Simulation summary

Calculations on ordered Hf0.125Zr0.125Ti0.75O2 (No. 47) with MACE-MPA-0 (machine-learned potential) (remark: doubtful: the cell and its end members may not have kept one structure) yield an energy of mixing ΔE_mix (reference states: HfTi3O8 and ZrTi3O8, both in space group Immm) of 0.316 meV atom⁻¹.